Relaxed structures from a DFT study of Ti on Ag's site at the top of the slip by 1/6[11-2] on (111) in Ag (Fm-3m)

They can include metastable forms and reference structures, such as a clean host or a free molecule. Learned potentials proposed many of the starting structures, and made any amorphous part.

A guest at one site (Ag107Ti, net moment 1.8 μB), relaxed in r2SCAN with the slip held:
108
Lattice="8.7081 -5.0276 0 0 10.0552 0 0.7547 0.4357 21.4072" pbc="T T T"
Ag 5.807 -1.677 1.139
Ag 8.708 -1.675 1.145
Ag 1.451 0.838 1.144
Ag 4.354 0.838 1.145
Ag 7.257 0.838 1.14
Ag 2.903 3.352 1.145
Ag 5.803 3.35 1.141
Ag 8.708 3.353 1.145
Ag 1.452 5.867 1.139
Ag 4.354 5.865 1.14
Ag 7.258 5.864 1.145
Ag 2.903 8.379 1.145
Ag 8.708 -3.351 3.513
Ag 4.357 -0.84 3.511
Ag 7.257 -0.839 3.513
Ag 2.902 1.676 3.514
Ag 5.805 1.675 3.513
Ag 8.709 1.677 3.513
Ag 1.451 4.194 3.511
Ag 4.353 4.189 3.513
Ag 7.254 4.188 3.513
Ag 2.902 6.705 3.513
Ag 5.807 6.703 3.513
Ag 1.451 9.217 3.513
Ag 7.261 -2.516 5.887
Ag 2.9 0 5.89
Ag 5.809 -0.004 5.881
Ag 8.709 0.003 5.883
Ag 1.45 2.511 5.89
Ag 4.35 2.511 5.884
Ag 7.252 2.512 5.882
Ag 2.901 5.033 5.881
Ag 5.802 5.024 5.882
Ag 8.714 5.031 5.893
Ag 1.452 7.546 5.887
Ag 4.357 7.541 5.883
Ag 4.354 0.832 8.249
Ag 2.898 3.355 8.249
Ag 5.804 -1.679 8.255
Ag 8.713 -1.686 8.262
Ti 1.467 0.847 8.28
Ag 7.256 0.835 8.254
Ag 5.8 3.349 8.255
Ag 8.708 3.356 8.253
Ag 1.448 5.866 8.255
Ag 4.351 5.866 8.254
Ag 7.26 5.863 8.253
Ag 2.896 8.389 8.262
Ag 6.567 -2.911 10.696
Ag 2.206 -0.412 10.707
Ag 5.106 -0.404 10.695
Ag 8.009 -0.392 10.696
Ag 0.747 2.117 10.707
Ag 3.637 2.1 10.676
Ag 6.56 2.114 10.694
Ag 2.203 4.624 10.695
Ag 5.111 4.624 10.694
Ag 8.024 4.633 10.687
Ag 0.762 7.143 10.696
Ag 3.665 7.132 10.696
Ag 5.11 -2.078 13.065
Ag 8.007 -2.071 13.079
Ag 0.754 0.435 13.074
Ag 3.659 0.435 13.071
Ag 6.559 0.438 13.065
Ag 5.105 2.948 13.054
Ag 2.206 2.951 13.071
Ag 8.011 2.95 13.066
Ag 0.755 5.465 13.065
Ag 3.659 5.461 13.065
Ag 6.561 5.463 13.066
Ag 2.21 7.969 13.079
Ag 8.011 -3.755 15.438
Ag 3.657 -1.24 15.439
Ag 6.556 -1.237 15.442
Ag 2.207 1.274 15.438
Ag 5.11 1.277 15.435
Ag 8.013 1.273 15.44
Ag 0.754 3.787 15.439
Ag 3.661 3.787 15.435
Ag 6.558 3.786 15.433
Ag 2.207 6.296 15.442
Ag 5.109 6.303 15.44
Ag 0.754 8.815 15.438
Ag 6.56 -2.914 17.809
Ag 2.206 -0.402 17.807
Ag 5.106 -0.4 17.809
Ag 8.01 -0.403 17.811
Ag 0.755 2.111 17.807
Ag 3.658 2.112 17.807
Ag 6.561 2.114 17.808
Ag 2.206 4.622 17.809
Ag 5.111 4.625 17.808
Ag 8.011 4.625 17.806
Ag 0.757 7.138 17.809
Ag 3.656 7.139 17.811
Ag 5.11 -2.076 20.179
Ag 8.013 -2.08 20.181
Ag 0.754 0.435 20.179
Ag 3.656 0.436 20.182
Ag 6.559 0.435 20.178
Ag 2.206 2.948 20.182
Ag 5.108 2.949 20.179
Ag 8.011 2.951 20.179
Ag 0.757 5.463 20.179
Ag 3.657 5.463 20.178
Ag 6.561 5.462 20.179
Ag 2.205 7.98 20.181

A guest at one site (Ag107Ti, net moment 1.8 μB), relaxed in r2SCAN with the slip held:
108
Lattice="8.7081 -5.0276 0 0 10.0552 0 0.7547 0.4357 21.4072" pbc="T T T"
Ag 5.805 -1.676 1.143
Ag 8.709 -1.676 1.142
Ag 1.447 0.836 1.141
Ag 4.354 0.837 1.143
Ag 7.261 0.835 1.14
Ag 2.902 3.352 1.143
Ag 5.805 3.352 1.142
Ag 8.708 3.351 1.142
Ag 1.452 5.865 1.143
Ag 4.354 5.87 1.14
Ag 7.256 5.866 1.142
Ag 2.903 8.381 1.142
Ag 8.706 -3.353 3.513
Ag 4.354 -0.835 3.515
Ag 7.26 -0.839 3.513
Ag 2.905 1.677 3.518
Ag 5.804 1.677 3.518
Ag 8.71 1.675 3.513
Ag 1.453 4.188 3.515
Ag 4.354 4.188 3.518
Ag 7.254 4.188 3.513
Ag 2.903 6.707 3.513
Ag 5.805 6.706 3.513
Ag 1.449 9.216 3.513
Ag 7.257 -2.513 5.884
Ag 2.906 0.006 5.885
Ag 5.802 0.006 5.885
Ag 8.708 0 5.884
Ag 1.458 2.513 5.885
Ti 4.355 2.514 5.888
Ag 7.25 2.514 5.884
Ag 2.906 5.021 5.885
Ag 5.802 5.022 5.884
Ag 8.708 5.028 5.884
Ag 1.452 7.541 5.884
Ag 4.354 7.541 5.884
Ag 5.805 -1.679 8.257
Ag 8.707 -1.674 8.256
Ag 1.452 0.839 8.257
Ag 4.352 0.84 8.253
Ag 7.253 0.839 8.256
Ag 2.904 3.349 8.253
Ag 5.807 3.353 8.254
Ag 8.712 3.352 8.255
Ag 1.448 5.866 8.257
Ag 4.353 5.862 8.256
Ag 7.259 5.869 8.255
Ag 2.903 8.377 8.256
Ag 6.56 -2.917 10.695
Ag 2.207 -0.404 10.699
Ag 5.11 -0.406 10.701
Ag 8.013 -0.402 10.693
Ag 0.754 2.113 10.699
Ag 3.655 2.11 10.696
Ag 6.561 2.111 10.699
Ag 2.203 4.628 10.701
Ag 5.109 4.627 10.699
Ag 8.012 4.626 10.691
Ag 0.754 7.14 10.695
Ag 3.658 7.141 10.693
Ag 5.109 -2.082 13.07
Ag 8.01 -2.078 13.071
Ag 0.753 0.435 13.066
Ag 3.658 0.437 13.066
Ag 6.561 0.434 13.066
Ag 2.208 2.949 13.066
Ag 5.11 2.95 13.065
Ag 8.013 2.951 13.066
Ag 0.752 5.465 13.07
Ag 3.656 5.465 13.066
Ag 6.562 5.464 13.066
Ag 2.206 7.976 13.071
Ag 8.013 -3.755 15.439
Ag 3.659 -1.24 15.436
Ag 6.558 -1.241 15.441
Ag 2.206 1.274 15.435
Ag 5.109 1.275 15.436
Ag 8.008 1.275 15.438
Ag 0.755 3.789 15.436
Ag 3.658 3.787 15.436
Ag 6.56 3.788 15.436
Ag 2.205 6.3 15.441
Ag 5.108 6.298 15.438
Ag 0.755 8.817 15.439
Ag 6.559 -2.917 17.809
Ag 2.206 -0.401 17.808
Ag 5.108 -0.399 17.809
Ag 8.012 -0.401 17.808
Ag 0.756 2.111 17.808
Ag 3.656 2.111 17.807
Ag 6.559 2.112 17.812
Ag 2.208 4.623 17.809
Ag 5.109 4.624 17.812
Ag 8.01 4.625 17.809
Ag 0.754 7.139 17.809
Ag 3.659 7.139 17.808
Ag 5.109 -2.076 20.176
Ag 8.012 -2.078 20.176
Ag 0.752 0.434 20.176
Ag 3.657 0.437 20.182
Ag 6.56 0.436 20.181
Ag 2.207 2.949 20.182
Ag 5.108 2.949 20.18
Ag 8.011 2.949 20.182
Ag 0.757 5.462 20.176
Ag 3.657 5.464 20.181
Ag 6.56 5.463 20.182
Ag 2.206 7.977 20.176

A guest at one site (Ag107Ti, net moment 1.8 μB), relaxed in r2SCAN with the slip held:
108
Lattice="8.7081 -5.0276 0 0 10.0552 0 0.7547 0.4357 21.4072" pbc="T T T"
Ag 5.808 -1.678 1.142
Ag 8.71 -1.677 1.144
Ag 1.453 0.839 1.146
Ag 4.353 0.839 1.147
Ag 7.259 0.837 1.143
Ag 2.903 3.35 1.147
Ag 5.803 3.35 1.143
Ag 8.706 3.35 1.142
Ag 1.451 5.869 1.142
Ag 4.354 5.868 1.143
Ag 7.254 5.864 1.142
Ag 2.902 8.382 1.144
Ag 8.715 -3.352 3.514
Ag 4.351 -0.832 3.514
Ag 7.257 -0.838 3.514
Ti 2.903 1.676 3.513
Ag 5.799 1.676 3.514
Ag 8.708 1.676 3.514
Ag 1.455 4.184 3.514
Ag 4.351 4.184 3.514
Ag 7.257 4.19 3.514
Ag 2.903 6.703 3.514
Ag 5.805 6.704 3.514
Ag 1.454 9.223 3.514
Ag 7.255 -2.513 5.885
Ag 2.903 0.001 5.88
Ag 5.803 0.001 5.883
Ag 8.705 0.002 5.885
Ag 1.453 2.513 5.88
Ag 4.352 2.513 5.881
Ag 7.259 2.515 5.885
Ag 2.903 5.025 5.883
Ag 5.808 5.029 5.885
Ag 8.711 5.029 5.885
Ag 1.451 7.539 5.885
Ag 4.354 7.538 5.885
Ag 5.805 -1.676 8.257
Ag 8.704 -1.673 8.259
Ag 1.452 0.839 8.257
Ag 4.354 0.837 8.256
Ag 7.255 0.838 8.256
Ag 2.902 3.352 8.256
Ag 5.81 3.355 8.258
Ag 8.709 3.352 8.257
Ag 1.451 5.865 8.257
Ag 4.353 5.864 8.256
Ag 7.258 5.867 8.257
Ag 2.903 8.375 8.259
Ag 6.56 -2.916 10.699
Ag 2.206 -0.401 10.694
Ag 5.108 -0.403 10.695
Ag 8.009 -0.4 10.698
Ag 0.756 2.111 10.694
Ag 3.659 2.113 10.693
Ag 6.562 2.111 10.695
Ag 2.205 4.625 10.695
Ag 5.109 4.627 10.695
Ag 8.01 4.624 10.696
Ag 0.755 7.139 10.699
Ag 3.658 7.136 10.698
Ag 5.107 -2.079 13.07
Ag 8.012 -2.076 13.066
Ag 0.755 0.436 13.064
Ag 3.658 0.437 13.065
Ag 6.557 0.436 13.068
Ag 2.207 2.949 13.065
Ag 5.109 2.95 13.066
Ag 8.012 2.951 13.069
Ag 0.753 5.462 13.07
Ag 3.656 5.46 13.068
Ag 6.562 5.463 13.069
Ag 2.208 7.977 13.066
Ag 8.013 -3.755 15.437
Ag 3.656 -1.237 15.438
Ag 6.561 -1.239 15.437
Ag 2.205 1.273 15.436
Ag 5.108 1.274 15.441
Ag 8.011 1.273 15.437
Ag 0.757 3.785 15.438
Ag 3.657 3.786 15.441
Ag 6.559 3.787 15.438
Ag 2.208 6.302 15.437
Ag 5.108 6.301 15.437
Ag 0.755 8.817 15.437
Ag 6.56 -2.916 17.805
Ag 2.206 -0.401 17.812
Ag 5.109 -0.402 17.811
Ag 8.014 -0.404 17.805
Ag 0.756 2.111 17.812
Ag 3.657 2.111 17.81
Ag 6.56 2.111 17.812
Ag 2.206 4.626 17.811
Ag 5.108 4.625 17.812
Ag 8.008 4.624 17.805
Ag 0.755 7.139 17.805
Ag 3.657 7.142 17.805
Ag 5.109 -2.078 20.179
Ag 8.013 -2.079 20.178
Ag 0.75 0.433 20.177
Ag 3.658 0.435 20.179
Ag 6.564 0.433 20.177
Ag 5.108 2.949 20.179
Ag 8.011 2.949 20.179
Ag 2.206 2.95 20.179
Ag 0.755 5.463 20.179
Ag 3.657 5.469 20.177
Ag 6.559 5.463 20.179
Ag 2.206 7.978 20.178

A guest at one site (Ag107Ti, net moment 1.8 μB), relaxed in r2SCAN with the slip held:
108
Lattice="8.7081 -5.0276 0 0 10.0552 0 0.7547 0.4357 21.4072" pbc="T T T"
Ag 5.805 -1.676 1.143
Ag 8.711 -1.681 1.143
Ti 1.451 0.838 1.143
Ag 4.347 0.838 1.143
Ag 7.257 0.838 1.143
Ag 2.899 3.345 1.143
Ag 5.805 3.352 1.143
Ag 8.711 3.358 1.143
Ag 1.451 5.866 1.143
Ag 4.354 5.866 1.143
Ag 7.264 5.865 1.143
Ag 2.9 8.385 1.143
Ag 8.709 -3.353 3.51
Ag 4.352 -0.836 3.513
Ag 7.254 -0.836 3.515
Ag 2.9 1.675 3.511
Ag 5.808 1.677 3.515
Ag 8.708 1.674 3.515
Ag 1.452 4.187 3.513
Ag 4.357 4.191 3.515
Ag 7.259 4.191 3.514
Ag 2.903 6.7 3.515
Ag 5.804 6.705 3.515
Ag 1.451 9.219 3.51
Ag 7.252 -2.511 5.887
Ag 2.903 -0.001 5.885
Ag 5.804 0.001 5.886
Ag 8.708 0 5.885
Ag 1.451 2.515 5.885
Ag 4.359 2.516 5.887
Ag 7.257 2.514 5.885
Ag 2.903 5.026 5.886
Ag 5.806 5.028 5.885
Ag 8.708 5.028 5.885
Ag 1.452 7.536 5.887
Ag 4.354 7.541 5.885
Ag 5.803 -1.675 8.259
Ag 8.707 -1.676 8.254
Ag 1.451 0.838 8.255
Ag 4.352 0.839 8.253
Ag 7.256 0.839 8.26
Ag 2.902 3.35 8.253
Ag 5.809 3.354 8.261
Ag 8.709 3.352 8.253
Ag 1.451 5.863 8.259
Ag 4.355 5.865 8.26
Ag 7.257 5.867 8.253
Ag 2.902 8.379 8.254
Ag 6.56 -2.915 10.694
Ag 2.206 -0.401 10.693
Ag 5.106 -0.4 10.696
Ag 8.01 -0.404 10.697
Ag 0.756 2.111 10.693
Ag 3.658 2.112 10.693
Ag 6.561 2.113 10.699
Ag 2.206 4.622 10.696
Ag 5.11 4.625 10.699
Ag 8.012 4.626 10.691
Ag 0.756 7.139 10.694
Ag 3.655 7.139 10.697
Ag 5.11 -2.077 13.066
Ag 8.014 -2.081 13.067
Ag 0.754 0.435 13.065
Ag 3.657 0.437 13.07
Ag 6.559 0.435 13.067
Ag 2.206 2.948 13.07
Ag 5.107 2.949 13.068
Ag 8.012 2.951 13.067
Ag 0.756 5.463 13.066
Ag 3.656 5.463 13.067
Ag 6.562 5.463 13.067
Ag 2.205 7.98 13.067
Ag 8.013 -3.755 15.44
Ag 3.658 -1.24 15.439
Ag 6.562 -1.242 15.434
Ag 2.206 1.273 15.438
Ag 5.109 1.273 15.441
Ag 8.012 1.274 15.434
Ag 0.755 3.788 15.439
Ag 3.657 3.787 15.441
Ag 6.557 3.786 15.434
Ag 2.206 6.304 15.434
Ag 5.109 6.301 15.434
Ag 0.755 8.817 15.44
Ag 6.561 -2.916 17.808
Ag 2.206 -0.403 17.809
Ag 5.113 -0.405 17.806
Ag 8.012 -0.402 17.809
Ag 0.754 2.112 17.809
Ag 3.657 2.111 17.808
Ag 6.56 2.111 17.809
Ag 2.205 4.631 17.806
Ag 5.108 4.625 17.809
Ag 8.007 4.623 17.807
Ag 0.755 7.14 17.808
Ag 3.657 7.14 17.809
Ag 5.112 -2.08 20.179
Ag 8.013 -2.08 20.181
Ag 0.757 0.437 20.183
Ag 3.656 0.437 20.184
Ag 6.562 0.434 20.179
Ag 2.206 2.948 20.184
Ag 5.106 2.948 20.18
Ag 8.009 2.948 20.179
Ag 0.755 5.467 20.179
Ag 3.657 5.466 20.179
Ag 6.558 5.462 20.179
Ag 2.206 7.98 20.181

A guest at one site (Ag107Ti, net moment 1.8 μB), relaxed in r2SCAN with the slip held:
108
Lattice="8.7081 -5.0276 0 0 10.0552 0 0.7547 0.4357 21.4072" pbc="T T T"
Ag 5.802 -1.674 1.144
Ag 8.708 -1.678 1.142
Ag 1.449 0.837 1.14
Ag 4.356 0.839 1.143
Ag 7.257 0.836 1.143
Ag 2.905 3.353 1.143
Ag 5.808 3.353 1.143
Ag 8.708 3.353 1.139
Ag 1.451 5.862 1.144
Ag 4.352 5.867 1.143
Ag 7.258 5.865 1.139
Ag 2.901 8.381 1.142
Ag 8.708 -3.351 3.514
Ag 4.353 -0.837 3.515
Ag 7.257 -0.838 3.514
Ag 2.907 1.678 3.516
Ag 5.806 1.676 3.514
Ag 8.709 1.671 3.517
Ag 1.451 4.188 3.515
Ag 4.354 4.19 3.514
Ag 7.257 4.19 3.515
Ag 2.902 6.704 3.514
Ag 5.801 6.706 3.517
Ag 1.452 9.217 3.514
Ag 7.257 -2.514 5.883
Ag 2.902 0.001 5.882
Ag 5.805 0 5.888
Ag 8.708 -0.002 5.889
Ag 1.452 2.512 5.882
Ag 4.357 2.515 5.888
Ag 7.257 2.514 5.882
Ag 2.902 5.028 5.888
Ag 5.805 5.028 5.882
Ag 8.709 5.028 5.884
Ag 1.451 7.541 5.883
Ag 4.352 7.543 5.889
Ag 5.805 -1.678 8.257
Ag 8.709 -1.679 8.256
Ag 1.453 0.839 8.257
Ag 4.353 0.839 8.256
Ag 7.258 0.838 8.257
Ag 2.903 3.351 8.256
Ag 5.807 3.353 8.256
Ag 8.708 3.353 8.252
Ag 1.449 5.866 8.257
Ag 4.354 5.866 8.257
Ag 7.257 5.865 8.252
Ag 2.901 8.382 8.256
Ag 6.562 -2.919 10.696
Ag 2.205 -0.402 10.699
Ag 5.108 -0.403 10.695
Ag 8.013 -0.402 10.694
Ag 0.755 2.111 10.699
Ag 3.656 2.111 10.696
Ag 6.56 2.113 10.696
Ag 2.205 4.626 10.695
Ag 5.11 4.625 10.696
Ag 8.01 4.625 10.694
Ag 0.753 7.142 10.696
Ag 3.658 7.141 10.694
Ag 5.111 -2.079 13.063
Ag 8.011 -2.078 13.069
Ag 0.754 0.435 13.068
Ag 3.658 0.436 13.07
Ag 6.56 0.436 13.064
Ag 2.206 2.95 13.07
Ag 5.106 2.948 13.064
Ag 8.011 2.951 13.07
Ag 0.755 5.466 13.063
Ag 3.657 5.464 13.064
Ag 6.561 5.462 13.07
Ag 2.206 7.977 13.069
Ag 8.011 -3.753 15.438
Ag 3.662 -1.243 15.435
Ag 6.56 -1.24 15.438
Ag 2.206 1.274 15.437
Ag 5.108 1.273 15.438
Ag 8.012 1.275 15.436
Ag 0.754 3.793 15.435
Ag 3.657 3.787 15.438
Ag 6.556 3.785 15.436
Ag 2.206 6.302 15.438
Ag 5.11 6.301 15.436
Ag 0.755 8.814 15.438
Ag 6.562 -2.918 17.81
Ag 2.204 -0.401 17.813
Ag 5.111 -0.403 17.808
Ag 8.012 -0.399 17.808
Ag 0.755 2.11 17.813
Ag 3.655 2.11 17.809
Ag 6.558 2.11 17.808
Ag 2.206 4.628 17.808
Ag 5.106 4.624 17.808
Ag 8.014 4.627 17.812
Ag 0.754 7.142 17.81
Ag 3.66 7.138 17.808
Ag 5.109 -2.078 20.18
Ag 8.015 -2.084 20.18
Ti 0.755 0.436 20.18
Ag 3.651 0.436 20.179
Ag 6.56 0.436 20.18
Ag 2.203 2.943 20.179
Ag 5.109 2.95 20.18
Ag 8.015 2.956 20.18
Ag 0.755 5.463 20.18
Ag 3.657 5.464 20.18
Ag 6.567 5.463 20.18
Ag 2.203 7.983 20.18
